reaction Ta((CH3)3CN)(N(CH3)2)(NH3)* → Ta((CH3)3CN)(NH3)* + N(CH3)2* on N-terminated ε-TaN(10-11) / rev-vdW-DF2 (remark: this method missed its lab check) / energy barrier for the surface reaction from the adsorbed initial state 0.90 eV
asymmetric Σ3 (55-4)/(-1-18) tilt boundary about [1-10] in face-centred cubic copper / RPBE (remark: not checked against measurements) / work of separation, W_sep 2.00 J/m2
a-InGaZnO (In:Ga:Zn = 1:3:6), Ga atom (bonded to 5 O; 3.63 Å from the defect) at interstitial H (charge -1; as a hydroxyl; nearest metals Zn at 2.3 Å, Zn at 2.4 Å, Ga at 2.4 Å, Zn at 2.7 Å and Zn at 2.9 Å) / DFT-r2SCAN (remark: such values missed their lab check; a learned potential made the glass; metals trap two of the electrons, and in HSE06 such forms are almost never as stable as charge +1) / ⁷¹Ga quadrupolar coupling constant C_Q -18.6 MHz / electric-field-gradient (EFG) asymmetry η 0.83
orthorhombic antipolar HfO2 (space group No. 61, Pbca) containing cerium on 18.8% of its cation sites, fully relaxed, single Hf26Ce6O64 SQS / HSE06 on r2SCAN+rVV10 geometries (remark: not checked against measurements) / energy relative to the polar orthorhombic Pca2_1 phase -0.2 meV per formula unit
gas-phase dissociation NMe2Pr⁺ → (CH3)2NCHCH2CH3⁺ + H, parent molecule: N,N-dimethylpropylamine / ωB97M-V//ωB97X-D3(BJ) (remark: not checked against measurements) / dissociation energy at 0 K 1.35 eV
H/Ge(100)-(2×1) at 1 ML coverage (one H on each dimerized Ge), band of the bend of GeH bonded to three Ge (4 modes per cell) at the reacting site before the step Ge-H* + HfCl4 → Ge-HfCl3* + HCl, computational cell 1.3 nm² in area / rev-vdW-DF2 (remark: not checked against measurements) / infrared intensity per cell for polarization perpendicular to the surface 0.4 km/mol
amorphous InGaZnO4, O atom (bonded to 3 In and 1 Zn; to 3 In and 1 Ga without the defect; 3.47 Å from the defect) at interstitial H (charge -1; as a hydroxyl; nearest metals Zn at 2.3 Å, Ga at 2.3 Å, In at 2.6 Å, Ga at 2.7 Å and Ga at 3.2 Å) / DFT-r2SCAN (remark: such values missed their lab check; a learned potential made the glass; it may ionize in a larger cell; metals trap two of the electrons, and in HSE06 such forms are almost never as stable as charge +1; includes a lasting rearrangement of the glass; the sign means little, as η is near 1) / nuclear quadrupole coupling constant C_Q of ¹⁷O -2.09 MHz / electric-field-gradient (EFG) asymmetry η 0.98
Si(110), with one H on each top Si atom, etch step (*Si)SiF3 + HF(g) → *SiH + SiF4(g) (HF breaking the last Si-Si back bond; once the site has reacted with 2 HF), 1.25 nm² cell / transition-state theory on RPBE//r2SCAN+rVV10 (remark: r2SCAN+rVV10 missed its lab check on barriers) / decadic logarithm of the barrier-crossing frequency per vacant site in s⁻¹ from the gas at 1 Torr and 25 °C -26.5 / decadic logarithm of the barrier-crossing frequency per vacant site in s⁻¹ from the gas at 1 Torr and 250 °C -14.1 / decadic logarithm of the barrier-crossing frequency per vacant site in s⁻¹ from the gas at 1 Torr and 600 °C -7.4